Simulation summary

We ran r2SCAN meta-GGA on Pb₂Ta₂O₇ (130) (Cmc2₁, orthorhombic) and found that its surface energy per unit area is 0.72 J/m^2.
We ran r2SCAN meta-GGA on Tb₂O(SeO₃)₂ (100) (P4₂/ncm, tetragonal) (same facet, different termination) (remark: may be polar) and found that its surface energy per unit area is 1.81 J/m^2.
When Sc2B2N (R-3m) (spin-orbit: if heavy) is calculated with r2SCAN meta-GGA, the lowest principal value of ρe-ph at room temperature from r2SCAN with any correction for spin-orbit interaction is 15.48 micro-ohm cm, the resistivity anisotropy ρ_max/ρ_min (r2SCAN, with any spin-orbit correction) is 1.51, the ρph(77 K) from Ziman's formula (r2SCAN, with any SOC correction) is 0.50 micro-ohm cm, the temperature coefficient of the phonon-limited resistivity at room temperature is 0.537 % per K, the Drude momentum relaxation time of electrons at room temperature in r2SCAN, with any spin-orbit coupling correction included is 18.9 fs and the bare plasma frequency from the r2SCAN functional, after any correction for spin-orbit effects is 3.85 eV.
We ran r²SCAN, without spin-orbit coupling, over all directions on Ca₂OBr₂ (Ibam, orthorhombic) and found that its electron effective mass m* is 0.61 m_0.
We ran r2SCAN meta-GGA on Y₂Ag₆O₂Br₇Cl (P4mm, tetragonal) and found that its average volume per atom is 22.8 Å^3/atom.
We ran r2SCAN meta-GGA on Ru₃OsSi₄ (Im3̄m, cubic) and found that its electrical resistivity at 300 K is 4.3 micro-ohm cm.
We ran r2SCAN meta-GGA on Hf₄Si₃AsTe₄ (P2₁/m, monoclinic) and found that its average volume per atom is 23.4 Å^3/atom.
We ran r2SCAN meta-GGA on Zr₅Si₃O (P6₃/mcm, hexagonal) and found that its magnetic moment per atom is 0.00 Bohr magnetons per atom.
When VCr₃B₈ (102̄) (Pm, monoclinic) (treated as non-magnetic) is calculated with DFT (PBEsol), the surface energy per unit area is 3.38 J/m^2.
We ran HSE06 hybrid DFT on KLi₂P₉ (P1, triclinic) and found that its calculated bandgap is 2.38 eV.
When Re₂Os₇Pt (P6̄m2, hexagonal) is calculated with r2SCAN meta-GGA, the average volume per atom is 14.2 Å^3/atom.
We ran DD-r²SCANH with spin-orbit coupling on Al₂SiSe (I4̄2d, tetragonal) and found that its calculated bandgap is 1.93 eV.
When NbMo₂C₂ (Cmcm, orthorhombic) is calculated with DFT (PBEsol), the density ρ is 8.93 g/cm3, the energy above the lowest-energy combination of other phases is 156 meV atom⁻¹ and the N(EF) is 0.50 per eV per atom.
When Sm₃Au₃Bi₄ (I4̄3d, cubic) is calculated with r²SCAN, at 300 K with vibrations, the equilibrium volume at room temperature (r2SCAN + phonons) is 26.85 Å^3/atom.
We ran a switching path (energies and Berry phases in r²SCAN+U) on BiFeO3 (Cm) and found that its ideal switching field is 22.2 MV/cm.
We ran r²SCAN with the gap of VASP's r²SCAN, with independent particles on InGaSb2 (I-42d) (gap: own, wavelength: 365, period: 100, width: 30, height: 150) and found that its film RI at 365 nm is 3.98 and its imaginary refractive index k of the film at 365 nm is 2.35.
We ran HSE06 hybrid DFT on Ba₂Pt₃O₈ (R3̄m, rhombohedral) and found that its heat of formation is -1.29 eV/atom.
We ran HSE06 hybrid DFT on K₂BiVO₆ (P2₁2₁2₁, orthorhombic) and found that its calculated bandgap is 2.83 eV.
When LiBiO₃ (R3c, rhombohedral) is calculated with r2SCAN meta-GGA, the calculated bandgap is 1.11 eV. In experiments on LiBiO3 (Pccn), the optical gap is 1.8 eV (diffuse reflectance).
We ran r²SCAN's bands fitted to HSE06's (with spin-orbit coupling) on BiGeTe₃ (Cmc2₁, orthorhombic) (temperature: 900, bands: hse06, doping: 20) and found that its Eg used (HSE06+SOC, < 0 for band overlap) is 0.20 eV.
We ran r2SCAN meta-GGA on Hf₂B₂N (P6̄m2, hexagonal) and found that its density ρ is 12.25 g/cm3, its energy above the lowest-energy combination of other phases is 68 meV atom⁻¹, its cohesive energy per atom is 7.32 eV/atom and its N(EF) is 0.27 per eV per atom.
When ZrW₃O₈ (P3m1, trigonal) (temperature: 300) is calculated with r²SCAN+U, the κL along c at room temperature (r2SCAN+U, phonon BTE) is 9.11 W/m·K.
When LiY₂Au₆ (I4/mmm, tetragonal) is calculated with r2SCAN meta-GGA (remark: with spin-orbit coupling), the energy above the lowest-energy combination of other phases is 63 meV atom⁻¹.
When Tc3GaAl2Si3 (Pmmn) (gap: HSE06, wavelength: 1550, thickness: 500) is calculated with an independent-particle absorption spectrum with spin-orbit coupling (r²SCAN, with HSE06's shift), the calculated absorption onset offset E_onset − Eg including SOC is 0.54 eV, the refractive index n at 1550 nm (with SOC) is 4.05 and the birefringence Δn at 1550 nm including spin-orbit coupling is 0.292.